First-principles data

formula & symmetry & case & theory & calculated lowest direct bandgap [eV] & observed \\
\hline
AgAlSe$_{2}$ (silver aluminium diselenide) & P3m1, #156 & -1.5% equibiaxial strain in (0001), other strain components zero & B3PW91 & 2.239 & unstrained AgAlSe2 (chalcopyrite, I-42d): band gap = 2.55 eV \\